Calculated properties

Within HISS+SOC, LaSrSi4(100) surface [I-4m2, tetragonal] (8.7 Å film) is found to have a density of states within about 0.2 eV of the Fermi energy of 0.346 states/eV per atom. A (0001) film of MnIr2Al4 (about 13 Å thick (on the ordered crystal's own axes), with In for the outermost Al) was studied in LDA, where its vacuum work function equals 4.22 eV. Mo2WTaC4(11-20) surface [P3m1, trigonal] (7.3 Å film) was studied in r2SCAN, where its specific surface energy equals 3.46 J m⁻². Within r2SCAN, Sn2NiAuPd [P3m1, trigonal] is found to have a lattice parameter a of 4.381 Å and a cell length c of 10.96 Å.